hydroxylated hexagonal La2O3(0001), with 10.0 OH per nm², surface O atom (bonded to 3 La, and to C of the adsorbate; 0.3 Å below the adsorbate-free surface's top heavy atom) beside intact adsorbed acetylacetone (enol), coverage 0.83 per nm²
functional: r2SCAN+rVV10
remark: one of several forms of this termination; the surface is metastable, as it has a lower form; at best metastable, as a reacted form is lower; a bond of the surface opens
shortest bond length O-La: 2.48 Å
longest bond length O-La: 2.86 Å
bond length O-C (to the adsorbate): 1.40 Å